[hybrid DFT (HSE06)] Al2 Mg1 S4 in R3̄m, (0001)-oriented surface, top layer S, then Al, from the bulk band edges: conduction band minimum below the vacuum level = 3.0 eV
[r2SCAN+U] O3 Pr1 V1 in P2₁/c, (111)-oriented surface, top layer 4 O, then O, from the bulk band edges (remark: 4f levels left out): conduction band minimum below the vacuum level = 3.0 eV
[r2SCAN+rVV10] CuC2N3 in Cmcm, (010) surface, ending in N over 2 C, from the bulk band edges: conduction band minimum below the vacuum level = 3.7 eV
[hybrid DFT (HSE06)] Se2 Te1 Zn3 in Cc, (101)-oriented surface, top layer Zn, then ZnTeSe₂, from the bulk band edges: conduction band minimum below the vacuum level = 3.7 eV
[DFT (r2SCAN)] Ga-1212 (Sr₂YCu₂GaO₇), (310)-oriented surface, top layer Cu, then Ga, from the bulk band edges: conduction band minimum below the vacuum level = 3.9 eV
[hybrid DFT (HSE06)] Cs3 P2 S8 Sm1 in P2₁/c, (101)-oriented surface, top layer Cs (out of CsS), then a half-occupied layer of S, S, S (out of CsS), CsS, 2 P (out of CsP₂S), CsS (out of CsP₂S), Sm, 2 S, Cs (out of CsS), 2 S, a half-occupied layer of S, S, S (out of CsS) and 2 S, from the bulk band edges (remark: 4f levels left out): conduction band minimum below the vacuum level = 1.8 eV
[hybrid DFT (HSE06)] P5 Tm1 in P2₁/m, (101̄)-oriented surface, top layer 2 P, then TmP₂, from the bulk band edges (remark: 4f levels left out): conduction band minimum below the vacuum level = 5.4 eV
[r2SCAN+rVV10] As4 Cd1 Ge2 Mg1 in I4̄, (001)-oriented surface, top layer a half-occupied layer of As, then MgGe, from the bulk band edges: conduction band minimum below the vacuum level = 4.5 eV
[hybrid DFT (HSE06)] H1 La2 Li1 O3 in Immm, (011)-oriented surface, top layer a half-occupied layer of LiH, then O, from the bulk band edges: conduction band minimum below the vacuum level = 2.2 eV
[hybrid DFT (HSE06)] La4 O7 Pd1 in C2/m, (010)-oriented surface, top layer La4 O7 Pd1, then La4 O7 Pd1, from the bulk band edges: conduction band minimum below the vacuum level = 2.7 eV
[DFT (r2SCAN)] T′-phase La₂CuO₄, (001)-oriented surface, top layer a half-occupied layer of CuO₂, then La, from the bulk band edges: conduction band minimum below the vacuum level = 5.8 eV
[hybrid DFT (HSE06)] In1 S6 Sb3 in P2₁/m, (101̄)-oriented surface, top layer S, then Sb (out of SbS) and S, from the bulk band edges: conduction band minimum below the vacuum level = 4.2 eV
[DFT (r2SCAN)] orthorhombic SrZrO₃ in Pnma, (010)-oriented surface, top layer O, then Zr, from the bulk band edges: conduction band minimum below the vacuum level = 1.7 eV
[r2SCAN+rVV10] LiNO₃·3H₂O in Cmcm, (112)-oriented surface, top layer O (out of NO₃H), then H, NO₂H (out of NO₃H) and H, from the bulk band edges: conduction band minimum below the vacuum level = 3.2 eV
[hybrid DFT (HSE06)] Sc2S3 in C2/m, (131) surface, ending in Sc2S3 over Sc2S3, from the bulk band edges: conduction band minimum below the vacuum level = 4.2 eV
[hybrid DFT (HSE06)] Al1 Cu2 In1 S4 in I4̄, (101)-oriented surface, top layer S, then Al, from the bulk band edges: conduction band minimum below the vacuum level = 4.2 eV
[hybrid DFT (HSE06)] Ag3 Ga2 In1 Se6 in I4̄, (105)-oriented surface, top layer Se, then Ga, Se and InSe, from the bulk band edges: conduction band minimum below the vacuum level = 4.8 eV
[r2SCAN+rVV10] Ba1 F1 Mn1 Sb1 in P4/nmm, (100)-oriented surface, top layer Ba1 F1 Mn1 Sb1, then Ba1 F1 Mn1 Sb1, from the bulk band edges: conduction band minimum below the vacuum level = 2.5 eV
[hybrid DFT (HSE06)] Ca2VO4 in Pbam, (111) surface, ending in 2 O over CaO, from the bulk band edges: conduction band minimum below the vacuum level = 1.8 eV
[DFT (r2SCAN)] K-phase YSiO2N in C2/c, (010) surface, ending in 4 O over Y, half a plane of Y and 2 Si, from the bulk band edges: conduction band minimum below the vacuum level = 0.6 eV
[DFT (r2SCAN)] α-SrGeO₃, (111̄)-oriented surface, top layer O, then GeO, O and 2 Sr, from the bulk band edges: conduction band minimum below the vacuum level = 3.0 eV
[DFT (r2SCAN)] O7 Si2 Sr1 Zr1 in P2₁/c, (010)-oriented surface, top layer SrZr, then O, from the bulk band edges: conduction band minimum below the vacuum level = -0.1 eV
[r2SCAN+rVV10] Al2 As4 Ba2 Mg1 in C2/m, (100)-oriented surface, top layer As, then Al, from the bulk band edges: conduction band minimum below the vacuum level = 3.7 eV
[DFT (r2SCAN)] F4 O5 Sr3 Ti2 in I4/mmm, (101)-oriented surface, top layer a half-occupied layer of Sr, then O, from the bulk band edges: conduction band minimum below the vacuum level = 2.6 eV